{"compound": "ScTiAu4Al2", "space_group": "P4/mmm, No. 123", "method": "BLYP", "volume per atom [Å3/atom]": 18.3}